Computed values

Within vdW-DF3-opt1, C₆Ge₄Si₃Sn₃ [Cm] is found to have a density of states within about 0.4 eV of the Fermi energy of 0.107 states/eV per atom.
KRhSe₂(10-10) [P-3m1] (9.9 Å film) was studied in r2SCAN meta-GGA, where its electron affinity (EA) equals 3.7 eV.
Zinc at the copper position in 2H delafossite AlCuO₂ (1 in 8) was studied in DFT (PBEsol), where its total spin moment per cell equals 0.938 Bohr magnetons and its max. atomic spin moment ms equals 0.182 Bohr magnetons.
Hf2N [Pnnm] was studied in r2SCAN meta-GGA, where its density of states within about 0.2 eV of the Fermi energy equals 0.388 states/eV per atom.
Hf₄S(001) [P2/c] (8.6 Å film) was studied in r2SCAN meta-GGA, where its density of states within about 0.2 eV of the Fermi energy equals 1.132 states/eV per atom.
The (100) surface of CsCuF3 [I4/mcm] (12.9 Å film) was studied in HSE06 hybrid DFT (remark: doubtful: it includes the strain energy of another functional's geometry), where its surface energy per unit area equals 0.2 J m⁻².
Within r2SCAN+rVV10, sulfur at the oxygen position in double perovskite CoNbO₆Sr₂ [Fm-3m] (1 in 24) is found to have a calculated width of the largest electronic gap close to EF of 1.060 eV and a calculated E_LUMO − E_HOMO of 1.060 eV.
Cu₂Ir(0001) [P-3m1] (12.6 Å film) was studied in DFT (PBEsol), where its surface energy per unit area equals 2.0 J m⁻².
Within PET-OMAD-S (machine-learned potential), the (100) surface of Ca3Ag2 [P4/mbm] (12.0 Å film) is found to have a surface energy per unit area of 0.7 J m⁻².
Within RS-DDH, a neutral missing sulfur atom (site 2 of 4) in Mg₂S₄SeZn₃ [Cm] (30-atom cell) is found to have a calculated width of the largest electronic gap close to EF of 3.428 eV and a calculated E_LUMO − E_HOMO of 3.428 eV.
Within r2SCAN meta-GGA, AlAuS₂ [C2/m] is found to have a bulk elastic modulus of 88 GPa.
Within r2SCAN meta-GGA, tin at the manganese position in AlFe₂Mn [I4/mmm] (1 in 8) (remark: doubtful: it includes the strain energy of another functional's geometry) is found to have a ΔE_sub of 1.1 eV.